PtZn2Ge (P6_3/mmc) was studied in PBEsol, where its K_0 equals 132 GPa.